First-principles data

Formula & Symmetry & Case & Theory & Remark & Result \\
\hline
Ta$_3$AlC$_2$ MAX phase & - & He at an interstitial site & r2SCAN meta-GGA & - & interstitial helium binding energy -3.77 eV; change in cell volume induced by one extra helium atom 5.7 Å^3; He-induced change in net cell magnetic moment (one atom added) 0.00 μ_B \\
tetragonal Ti$_2$NbGe$_2$ & P4/mbm, No. 127 & He at an interstitial site & r2SCAN meta-GGA & - & interstitial helium binding energy -2.63 eV; change in cell volume induced by one extra helium atom 5.4 Å^3; He-induced change in net cell magnetic moment (one atom added) 0.00 μ_B \\
rhombohedral Zr$_4$CN$_3$ & R$\bar{3}$m, No. 166 & He at an interstitial site & r2SCAN meta-GGA & - & interstitial helium binding energy -3.81 eV; change in cell volume induced by one extra helium atom 5.2 Å^3; He-induced change in net cell magnetic moment (one atom added) 0.00 μ_B \\
Ta3Ge & I-4 & interstitial He & r2SCAN meta-GGA & - & interstitial helium binding energy -3.57 eV; change in cell volume induced by one extra helium atom 3.7 Å^3; He-induced change in net cell magnetic moment (one atom added) 0.00 μ_B \\
Y3As2Te & P-3m1 & interstitial He & r2SCAN+rVV10 & - & interstitial helium binding energy -1.65 eV; change in cell volume induced by one extra helium atom 8.1 Å^3; He-induced change in net cell magnetic moment (one atom added) 0.00 μ_B \\
orthorhombic Sc$_5$WRu$_6$ & Cmmm, No. 65 & He at an interstitial site & r2SCAN meta-GGA & - & interstitial helium binding energy -3.22 eV; change in cell volume induced by one extra helium atom 7.2 Å^3; He-induced change in net cell magnetic moment (one atom added) 0.00 μ_B \\
tetragonal Y$_4$HfN$_5$ & I4/m, No. 87 & He at an interstitial site & r2SCAN meta-GGA & in a cell of 20 atoms & interstitial helium binding energy -2.47 eV; change in cell volume induced by one extra helium atom 4.8 Å^3 \\
monoclinic Sc$_6$N$_5$ & C2/m, No. 12 & He at an interstitial site & r2SCAN meta-GGA & in a cell of 22 atoms & interstitial helium binding energy -2.39 eV; change in cell volume induced by one extra helium atom 4.0 Å^3 \\
CsCl-type MgRh & Pm-3m & interstitial He & r2SCAN meta-GGA & - & interstitial helium binding energy -3.15 eV \\
tetragonal Sc$_2$CuGa$_8$ & P4/mmm, No. 123 & He at an interstitial site & r2SCAN meta-GGA & - & interstitial helium binding energy -1.23 eV; change in cell volume induced by one extra helium atom 6.4 Å^3; He-induced change in net cell magnetic moment (one atom added) 0.00 μ_B \\
YZr3N4 & Pm-3m & interstitial He & r2SCAN meta-GGA & - & interstitial helium binding energy -3.64 eV; change in cell volume induced by one extra helium atom 6.2 Å^3; He-induced change in net cell magnetic moment (one atom added) 0.00 μ_B \\
rhombohedral Ti$_5$Si & R32, No. 155 & He at an interstitial site & r2SCAN meta-GGA & - & interstitial helium binding energy -2.76 eV; change in cell volume induced by one extra helium atom 19.1 Å^3; He-induced change in net cell magnetic moment (one atom added) 0.00 μ_B \\
monoclinic TiTa$_2$C$_2$ & C2/c, No. 15 & He at an interstitial site & r2SCAN meta-GGA & - & interstitial helium binding energy -3.14 eV; change in cell volume induced by one extra helium atom 5.2 Å^3; He-induced change in net cell magnetic moment (one atom added) 0.00 μ_B \\
cubic Tl$_2$Mn$_2$O$_7$ & Fd$\bar{3}$m, No. 227 & He at an interstitial site & r2SCAN meta-GGA & - & interstitial helium binding energy -1.44 eV; change in cell volume induced by one extra helium atom 3.4 Å^3; He-induced change in net cell magnetic moment (one atom added) 0.00 μ_B \\
hexagonal ZnHf$_3$N$_2$ & P6$_3$/mmc, No. 194 & He at an interstitial site & r2SCAN meta-GGA & - & interstitial helium binding energy -1.39 eV; change in cell volume induced by one extra helium atom 4.9 Å^3; He-induced change in net cell magnetic moment (one atom added) 0.00 μ_B \\
NaLa2RuO6 & P21/c & interstitial He & r2SCAN meta-GGA & - & interstitial helium binding energy -1.23 eV; change in cell volume induced by one extra helium atom 5.4 Å^3; He-induced change in net cell magnetic moment (one atom added) 0.00 μ_B \\
monoclinic Sc$_5$SbTe$_5$ & C2/m, No. 12 & He at an interstitial site & r2SCAN meta-GGA & - & interstitial helium binding energy -0.35 eV; change in cell volume induced by one extra helium atom 4.8 Å^3; He-induced change in net cell magnetic moment (one atom added) 0.00 μ_B \\
rhombohedral InAlO$_2$ & R$\bar{3}$m, No. 166 & He at an interstitial site & r2SCAN meta-GGA & - & interstitial helium binding energy -2.53 eV; change in cell volume induced by one extra helium atom 6.1 Å^3; He-induced change in net cell magnetic moment (one atom added) 0.00 μ_B \\
orthorhombic Sc$_4$Bi$_3$Te & Cmmm, No. 65 & He at an interstitial site & r2SCAN meta-GGA & - & interstitial helium binding energy -1.83 eV; change in cell volume induced by one extra helium atom 10.9 Å^3; He-induced change in net cell magnetic moment (one atom added) 0.00 μ_B \\
triclinic Cu$_{23}$Ag$_{17}$ & P1, No. 1 & He at an interstitial site & r2SCAN meta-GGA & - & interstitial helium binding energy -2.53 eV; change in cell volume induced by one extra helium atom 12.3 Å^3; He-induced change in net cell magnetic moment (one atom added) 0.00 μ_B \\
hexagonal TaRu$_7$ & P$\bar{6}$m2, No. 187 & He at an interstitial site & r2SCAN meta-GGA & - & interstitial helium binding energy -4.35 eV; change in cell volume induced by one extra helium atom 6.4 Å^3; He-induced change in net cell magnetic moment (one atom added) 0.00 μ_B \\
pyrite-type PtN$_2$ & - & He at an interstitial site & r2SCAN meta-GGA & - & interstitial helium binding energy -4.07 eV; change in cell volume induced by one extra helium atom 5.0 Å^3; He-induced change in net cell magnetic moment (one atom added) 0.00 μ_B \\
YZrN2 & R-3m & interstitial He & r2SCAN meta-GGA & - & interstitial helium binding energy -3.03 eV; change in cell volume induced by one extra helium atom 4.5 Å^3; He-induced change in net cell magnetic moment (one atom added) 0.00 μ_B \\
orthorhombic Ti$_2$Ge$_3$Si & Pmma, No. 51 & He at an interstitial site & r2SCAN meta-GGA & - & interstitial helium binding energy -3.32 eV; change in cell volume induced by one extra helium atom 13.3 Å^3; He-induced change in net cell magnetic moment (one atom added) 0.00 μ_B \\
MnP-type CoP & - & He at an interstitial site & r2SCAN meta-GGA & - & interstitial helium binding energy -4.00 eV; change in cell volume induced by one extra helium atom 7.3 Å^3; He-induced change in net cell magnetic moment (one atom added) 0.08 μ_B \\
L12 TiAl3 & Pm-3m & interstitial He & r2SCAN meta-GGA & - & interstitial helium binding energy -3.47 eV; change in cell volume induced by one extra helium atom 8.5 Å^3; He-induced change in net cell magnetic moment (one atom added) 0.00 μ_B \\
tetragonal ZrFe$_2$Si$_2$ & I4/mmm, No. 139 & He at an interstitial site & r2SCAN meta-GGA & - & interstitial helium binding energy -3.70 eV; change in cell volume induced by one extra helium atom 9.1 Å^3; He-induced change in net cell magnetic moment (one atom added) 0.76 μ_B \\
monoclinic Y$_5$SnTe$_5$ & C2/m, No. 12 & He at an interstitial site & r2SCAN+rVV10 & - & interstitial helium binding energy -0.19 eV; change in cell volume induced by one extra helium atom 3.5 Å^3; He-induced change in net cell magnetic moment (one atom added) 0.00 μ_B \\
tetragonal TaAu & P4/mmm, No. 123 & He at an interstitial site & r2SCAN meta-GGA & - & interstitial helium binding energy -3.64 eV; change in cell volume induced by one extra helium atom 8.1 Å^3; He-induced change in net cell magnetic moment (one atom added) 0.00 μ_B \\
NiAs-type VP & - & He at an interstitial site & DFT (PBEsol) & - & interstitial helium binding energy -3.93 eV; change in cell volume induced by one extra helium atom 7.2 Å^3; He-induced change in net cell magnetic moment (one atom added) 0.00 μ_B \\
orthorhombic Ba$_4$(CN$_2$)N$_2$ & Pnma, No. 62 & He at an interstitial site & r2SCAN meta-GGA & - & interstitial helium binding energy -0.35 eV; change in cell volume induced by one extra helium atom 4.9 Å^3; He-induced change in net cell magnetic moment (one atom added) 0.00 μ_B \\
rhombohedral Ti$_5$Al$_2$C$_3$ & R$\bar{3}$m, No. 166 & He at an interstitial site & r2SCAN meta-GGA & - & interstitial helium binding energy -2.84 eV; change in cell volume induced by one extra helium atom 4.5 Å^3; He-induced change in net cell magnetic moment (one atom added) 0.00 μ_B \\